Crystal  Symmetry  Case  Method  Remark  Calculated bandgap [eV]  lab value
Zr₈V₁₅O₅₂(AsO₄)  R3, rhombohedral  -  HSE06  -  4.09  -
BaGaN  Cmcm  -  HSE06  -  0.00  -
MgSn₂O₃  Pnma, orthorhombic  -  HSEsol  -  1.49  -
scandium tantalate  P2₁/c, monoclinic  -  HSE06  -  5.46  -
Au₈Ga  I4/mmm, tetragonal  -  r2SCAN  -  0.00  -
LaRhIn₂  Cmcm, orthorhombic  -  r2SCAN  -  0.00  -
AgZnInTe3  Cm  -  HSE06  -  1.02  -
ZrAl31Bi16Sb16  C2  -  HSE06  -  0.79  -
α-neodymium metaborate  -  -  HSE06  4f levels left out  7.38  -
MgS₂  Pa3̄, cubic  -  HSE06  -  3.53  -
ferroelectric lithium niobate  -  -  HSE06  -  5.03  band gap 4.0 eV (approximate value)
Mg3WN4  Pmn21  -  r²SCANh  -  4.86  -
Sr₂Bi₂Se₅  P3̄m1, trigonal  -  HSE06+D3  -  1.13  -
Mg₂PtSn  Pbca, orthorhombic  non-spin-polarized  r2SCAN  -  0.00  -
HfTi₄N₆  Cmcm, orthorhombic  -  r2SCAN  -  0.00  -
2H-SiC  P63mc  -  HSE06  -  3.17  band gap 3.33 eV (2H)
Pd₈Pt₇TaF₄₈  P1̄, triclinic  -  r²SCAN0  -  2.26  -
RuMo₁₇N₃₆  Cm, monoclinic  -  HSE06  -  0.69  -
LiGdCu2As2  P-3m1  -  r2SCAN  -  0.00  -
vanadium dioxide(M1)  -  -  r²SCAN+U+rVV10  -  0.47  band gap 0.6 eV
rock-salt SrO  Fm-3m  -  DD-RSH-CAM with spin-orbit coupling  -  6.36  band gap 6.0 eV
Bi7Ga16ReS32  I4  -  HSE06  -  1.40  -
SrCaO2  P4/mmm  -  HSE06  -  4.94  -
Nb₂Ni₃Ga  P6₃/mmc, hexagonal  -  r2SCAN  -  0.00  -